Simulation summary

Formula; Space group; System; Method; Remark; Result; measured
VNi2Ga; I4/mmm; -; PBEsol; -; "lattice constant a 3.933 Å; lattice constant c 6.058 Å; density 8.435 g/cm³; mean distance to the nearest neighbour 2.482 Å; shortest distance between two atoms 2.482 Å"; -
RuO2; P42/mnm; -; r2SCAN; -; "lattice constant a 4.482 Å; lattice constant c 3.114 Å"; a = 4.492, c = 3.107 Å (rutile, Guinier X-ray diffraction)
V6MnIn; No. 200; -; r2SCAN; -; lattice constant a 4.783 Å; -
RhCoZnSn; F-43m; Mn substituting for Co, 25% Mn; PBEsol; doubtful; "lattice constant a 6.096 Å; mean distance from the doped site to its 8 nearest neighbours 2.664 Å; change in volume per atom 1.548 %"; -